DFT results

## Nb8Pt, (110)-oriented film, ~14 Å thick, outermost Nb replaced by Ta
HSE06 results
calculated band-gap energy: 0.0 eV

## Nb2CuC (P63/mmc), (11-20) surface, 7.8 Å film
r2SCAN results
calculated band-gap energy: 0.0 eV

## KCaBiI6(11-20) slab (No. 149), 3.9 Å slab
PBEsol results
calculated band-gap energy: 2.0 eV

## Hg3Zn2Te5 (R3m), (11-20) surface, 9.0 Å film
HSE06 results
calculated band-gap energy: 1.7 eV